Calculated properties

| Compound | Symmetry | Theory | Result |
|---|---|---|---|
| KPd(SO4)2 | C2/m | r2SCAN meta-GGA | effective mass of electrons 2.20 m₀ |
| LaAu₃In₄ | P4/mmm, No. 123 | r2SCAN meta-GGA | magnitude of the In quadrupole coupling constant 44.9 MHz; highest In NQR frequency 7.42 MHz |
| Sr₂Ca₃P₄ | P2₁/c, No. 14 | r2SCAN meta-GGA | bulk modulus divided by modulus of rigidity 1.49; longitudinal elastic wave velocity (vl) 5.60 km s⁻¹; vt 3.33 km s⁻¹; mean sound velocity vm 3.69 km s⁻¹; Debye temperature 376 K; minimum lattice thermal conductivity 0.80 W/mK |
| SmPdCd | P-62m, No. 189 | r2SCAN meta-GGA | R(450 nm) 45 %; R(550 nm) 53 %; R(633 nm) 51 %; R(650 nm) 53 % |